With r2SCAN+rVV10, we obtain for a free-standing (110) film of 8 cation layers cut from monoclinic (P21/c) Hf0.5Zr0.5O2 (Hf and Zr in alternate planes, with 1 × (3 O replaced by 2 N) on each face per 38 Å² cell) (remark: not checked against measurements; the k-mesh can miss a band edge) an electron affinity (from the bulk band edge, face with the higher vacuum level) of 1.81 eV and an electron affinity (from the bulk band edge, face with the lower vacuum level) of 1.49 eV.